Calculated properties

compound  space group  case  theory  remark  effective mass of electrons [m₀]
tetragonal Sc2AsPO8  No. 119  +2% axial strain in the [100] direction  r²SCAN  doubtful  0.89